Calculated properties

When Al1 Ge1 La1 O6 Sr1 (#216) is calculated with DFT-HSE06, the magnetization M is 0.0 μB per atom.